{"formula": "Si(100)-(2×1) slab fully H-capped at the dimers, one H per dimer atom", "case": "etch step (*Si)2(*SiH)SiF + HF(g) + NH3(g) → (*Si)(*SiH)SiF2 + *SiH + NH3(g) (HF breaking the Si-Si back bond, with NH3 as the proton's relay), 1.18 nm² cell", "xc": "rev-vdW-DF2//r2SCAN+rVV10", "remark": "not checked against measurements", "co-adsorption energy of both molecules before reaction (negative if bound) [eV]": -0.97, "reaction energy (from the separated reactants to the separated products) [eV]": -0.74, "reaction energy (from the separated reactants to the adsorbed products, before desorption) [eV]": -0.98, "desorption energy of the gaseous product [eV]": 0.25}
{"formula": "amorphous SiO2 with 4.1 OH per nm²", "case": "etch step (*O)SiF3 + HF(g) + HF(g) → *OH + HF(g) + SiF4(g) (HF breaking the last Si-O back bond, with a second HF as the proton's relay; once the site has reacted with 2 HF), at a site where one Si atom starts bonded to F at 1.57, F at 1.57, F at 1.57, O at 1.59 Å, 1.45 nm² cell", "xc": "HSE06-D3(BJ)//r2SCAN+rVV10", "remark": "not checked against measurements; one patch of a glass that a learned potential made; one site of one small amorphous model; the surface is metastable, as it has a lower form", "co-adsorption energy of both molecules before reaction (negative if bound) [eV]": -1.28, "reaction energy (from the separated reactants to the separated products) [eV]": -0.02, "reaction energy (from the separated reactants to the separated products, at the best site found) [eV]": -0.02, "reaction energy (from the separated reactants to the adsorbed products, before desorption) [eV]": -0.56, "desorption energy of both gaseous products [eV]": 0.54}
{"formula": "amorphous Si3N4 with 4.3 NH2 and 4.3 NH per nm²", "case": "etch step (*N)3Si(NH2) + HF(g) + H2O(g) → (*N)2SiF(NH2) + *NH + H2O(g) (HF breaking the Si-N back bond, with H2O as the proton's relay), at the Si that starts bonded to N at 1.72, N at 1.75, N at 1.77 and N at 1.77 Å, whose 1.77 Å bond breaks, 1.16 nm² cell", "xc": "HSE06-D3(BJ)//r2SCAN+rVV10 with a ωB97M-V cluster correction", "remark": "not checked against measurements; one patch of a glass that a learned potential made; one site of one small amorphous model; the surface is metastable, as it has a lower form", "co-adsorption energy of both molecules before reaction (negative if bound) [eV]": -1.21}
{"formula": "Si0.5Ge0.5(100), with OH on each dimer's Si and H on its Ge, on alternate sides of the row", "case": "etch step (*Ge)(*GeH)(*Si)Si(OH) + H2O(g) + H2O(g) → (*GeH)(*Si)Si(OH)2 + *GeH + H2O(g) (H2O breaking the Si-Ge back bond, with a second H2O as the proton's relay), at the Si that starts bonded to O at 1.66, Si at 2.36, Ge at 2.39 and Ge at 2.47 Å, whose 2.39 Å bond breaks, 1.22 nm² cell", "xc": "HSE06-D3(BJ)//r2SCAN+rVV10 with a ωB97M-V cluster correction", "remark": "not checked against measurements; one random arrangement of the alloy", "co-adsorption energy of both molecules before reaction (negative if bound) [eV]": -1.24, "reaction energy (from the separated reactants to the separated products) [eV]": -0.30, "reaction energy (from the separated reactants to the adsorbed products, before desorption) [eV]": -0.96, "desorption energy of the gaseous product [eV]": 0.66}
{"formula": "H-Ge(110) surface with each top Ge atom singly terminated", "case": "etch step (*Ge)(*GeH)2GeH + H2O(g) + NH3(g) → (*Ge)(*GeH)2Ge(OH) + H2(g) + NH3(g) (H2O replacing H, with NH3 as the proton's relay), 1.36 nm² cell", "xc": "rev-vdW-DF2//r2SCAN+rVV10", "remark": "not checked against measurements", "co-adsorption energy of both molecules before reaction (negative if bound) [eV]": -0.58, "reaction energy (from the separated reactants to the separated products) [eV]": -0.10, "reaction energy (from the separated reactants to the adsorbed products, before desorption) [eV]": -0.42, "desorption energy of both gaseous products [eV]": 0.32}